DFT results

1. diamond-cubic germanium (Fd-3m, #227), Bi–S complex (Bi_Ge–S_Ge), exp. lattice, q = +1, C3v: RPBE mean distance from S to 3 Ge neighbours (for the defect's S, 64-site cell, one k-point) 2.415 Å